{"formula": "SnCl2·H2O", "sg": "P212121", "xc": "r2SCAN+rVV10", "remark": "with a line 97% as strong at 125 cm⁻¹", "Raman shift of the strongest line from 120 to 400 cm⁻¹ [cm^-1]": 220}
{"formula": "HgScCl4", "sg": "P-1", "case": "window: 120 400", "xc": "r2SCAN+rVV10", "Raman shift of the strongest line from 120 to 400 cm⁻¹ [cm^-1]": 159, "absolute Raman efficiency of the dominant line in the 120–400 cm⁻¹ window [10⁻⁹ per cm and steradian]": 476.5, "combined scattering efficiency of all Raman peaks from 120 to 400 cm⁻¹ (longitudinal optical phonons omitted) [10⁻⁹ per cm and steradian]": 1436.3, "area fraction of the most intense Raman band in the 120–400 cm⁻¹ range among all bands above 50 cm⁻¹ (excluding longitudinal modes) [%]": 26, "ω_max(Γ) without LO-TO splitting [cm^-1]": 340}
{"formula": "KGeBrF2", "sg": "P21/m", "case": "window: 120 400", "xc": "DFT-r2SCAN", "Raman shift of the strongest line from 120 to 400 cm⁻¹ [cm^-1]": 146, "absolute Raman efficiency of the dominant line in the 120–400 cm⁻¹ window [10⁻⁹ per cm and steradian]": 1159.9, "combined scattering efficiency of all Raman peaks from 120 to 400 cm⁻¹ (longitudinal optical phonons omitted) [10⁻⁹ per cm and steradian]": 1260.8, "integrated intensity of the strongest Raman peak between 120 and 400 cm⁻¹ relative to the whole spectrum [%]": 60, "ω_max(Γ) without LO-TO splitting [cm^-1]": 556}